We ran r2SCAN-D4/SMD//B3LYP-D4 with no outer waters on the aqueous conversion of [Ga(NH3)(OH)(H2O)4]²⁺ (octahedral, singlet) to [Ga(NH3)(OH)(H2O)3]²⁺ (trigonal bipyramidal, singlet) (balanced with H2O(l)) (remark: not checked against measurements) and found that its standard free energy change ΔG° at 25 °C is 17.0 kJ mol⁻¹. When the gas-phase reaction Hf(MeCp)2(CH3)2 + Si(OH)2(OSiH3)2 → Hf(OSi(OH)(OSiH3)2)(MeCp)(CH3)2 + MeCpH (second reactant: a molecular model of a geminal silanol; surface modeled: silica; MeCpH: 1-methylcyclopentadiene) is calculated with r2SCAN-D4//ωB97X-D3(BJ) (remark: not checked against measurements), the enthalpy of reaction at 298 K is -24.0 kJ mol⁻¹. When the ligand-exchange pathway from SiCl(CH$_{3}$)$_{3}$ + AlH$_{3}$ to SiHCl(CH$_{3}$)$_{2}$ + AlH$_{2}$(CH$_{3}$) in the gas phase is calculated with ωB97X-D3(BJ), the length of the newly formed Si–H bond in the first product is 1.48 angstrom, the Mayer bond order of the new Si-H bond in the first product is 0.95, the Hirshfeld charge of Si in the first product is 0.37 e, the r_Al–C (new bond in product 2) is 1.95 angstrom, the second-product Mayer bond order for the newly created Al–C bond is 1.07 and the charge on the aluminum centre in the second product by Hirshfeld partitioning is 0.52 e. When a Si atom (bonded to 4 Mo of the surface) of reacted SiH2I2 (split into Si (on Mo), 2 × H (on Mo) and 2 × I (on Mo)) on bare Mo(110) (coverage 0.89 per nm²) is calculated with r2SCAN ΔSCF on r2SCAN+rVV10 geometries (remark: its lab check passed, but had no case like this; other products may be lower), the Si 2p3/2 binding energy (referenced to the Fermi level, calibrated to one measured line) is 98.12 eV. When the reaction Si-O + H2O → Si-OH + H-O of one molecule with one Si-O bond in organosilicate glass (SiCOH) with CH2 as a quarter of its bridges (modelled as Si32C16O48H32) (at one 1.64 Å bond picked as typical, with the attacked Si bonded to 2 O and 2 C, and the leaving O to 2 Si at an angle of 131° to the bond, in the product) is calculated with r2SCAN+rVV10 (remark: the glass is a bond-switching model), the separation between the Si under attack and the departing O is 3.08 angstrom, the distance from the molecule-derived O to the attacked Si site is 1.65 angstrom, the O–H distance (O from the molecule, H the transferred atom) is 3.39 angstrom and the d(O_leaving–H_transferred) is 0.97 angstrom. When an In atom (with a share of the trapped electrons; neighbours O at 2.10, 2.17, 2.20 and 2.34 Å; nearest metal In at 2.80 Å; 3.9 Å from the defect) at interstitial H (charge -1; as a hydroxyl; nearest metals Zn at 2.5 Å, In at 2.7 Å, Ga at 2.9 Å, In at 3.0 Å and In at 3.0 Å) in melt-quenched amorphous InGaZnO$_{4}$ (quench rate 270 K/ps) is calculated with LAK on r2SCAN geometries (remark: such values missed their lab check, which had only other elements; a learned potential made the glass; it may ionize in a larger cell; metals trap two of the electrons, and in HSE06 such forms are almost never as stable as charge +1), the nuclear quadrupole interaction constant C_Q(¹¹⁵In) is 321 MHz and the η$_{Q}$ is 0.84. When a C atom (in C6H15O3Si; bonded to 3 H and C; one of 3 alike) of the adsorbed product of the step O-H* + Si(OEt)4 → O-Si(OEt)3* + EtOH on hydroxylated α-cristobalite SiO$_{2}$(101) (single silanols, 4.9 OH/nm²) (0.61 nm⁻² coverage) is calculated with r2SCAN ΔSCF on r2SCAN+rVV10 geometries (remark: not checked against measurements; the product may have lower forms), the core-level C 1s binding-energy shift (relative to C bonded to 3 H and C in gaseous Si(OEt)4) is -0.08 eV, the initial-state part of the C 1s shift (relative to C bonded to 3 H and C in gaseous Si(OEt)4) is 0.58 eV and the final-state (screening) part of the C 1s shift (relative to C bonded to 3 H and C in gaseous Si(OEt)4) is -0.66 eV. When the gas-phase ion-pair formation e⁻ + SnHMe3 → SnHMe2⁺ + CH3⁻ + e⁻ is calculated with PBE0-D3(BJ)//ωB97X-D3(BJ) (remark: not checked against measurements), the thermodynamic threshold energy at 0 K is 9.61 eV. When the reaction Si-N + NH3 → Si-NH2 + H-N of one molecule with one Si-N bond in amorphous hydrogenated silicon carbonitride (a-SiCN:H) containing 39 at.% hydrogen (Si$_{36}$N$_{22}$C$_{28}$H$_{54}$ model) (at one 1.77 Å bond picked for a low transition state, with the attacked Si bonded to 3 N and 1 C, and the leaving N to 3 Si at angles of 118° and 122° to the bond, at the transition state) is calculated with r2SCAN+rVV10 (remark: the glass is a bond-switching model), the separation between the Si under attack and the departing N is 2.66 angstrom, the distance from the molecule-derived N to the attacked Si site is 1.89 angstrom, the N–H distance (N from the molecule, H the transferred atom) is 1.04 angstrom and the d(N_leaving–H_transferred) is 2.54 angstrom. When the gas-phase dissociation SiCpF2⁻ (rearranged) → SiCpF⁻ (rearranged) + F is calculated with ωB97M-V//ωB97X-D3(BJ) (remark: not checked against measurements), the fragmentation energy at 0 K is 6.52 eV. We ran transition-state theory on HSE06-D3(BJ)//r2SCAN+rVV10 on the reaction SiH3(g) + H* → SiH4(g) (abstraction by a radical) at a surface Ge atom next to Ge on H/Si(001)-(2×1) (periodic surface cell, 2.36 nm²) (remark: r2SCAN+rVV10 missed its lab check on barriers) and found that its lg(r/s⁻¹) per free surface site, gas → TS, 1 Torr, 400 °C is 4.2, its lg(r/s⁻¹) per free surface site, gas → TS, 1 Torr, 600 °C is 4.2, its lg(r/s⁻¹) per free surface site, gas → TS, 1 Torr, 800 °C is 4.2, its lg(r/s⁻¹) per free surface site, gas → TS, 1 Torr, 1000 °C is 4.2, its lg(k/s⁻¹), adsorbed state → TS, at 400 °C is 11.3 and its lg(k/s⁻¹), adsorbed state → TS, at 600 °C is 11.7. When Ar interstitial migration in diamond (carbon) (path: the lowest for long-range travel, charge 0) is calculated with DFT-PBEsol (remark: the same calculation in r2SCAN missed its lab check), the lowest eigenvalue of the saddle-point elastic dipole tensor relative to the orientation-averaged ground state (positive for lattice expansion) is -32.0 eV, the middle eigenvalue of ΔP = P$_{saddle}$ − ⟨P$_{ground}$ state⟩, with ⟨ ⟩ the average over orientations (positive for lattice expansion) is -10.9 eV and the largest principal value of the saddle-point elastic dipole tensor relative to the orientationally averaged ground-state dipole tensor (positive for lattice expansion) is 51.6 eV.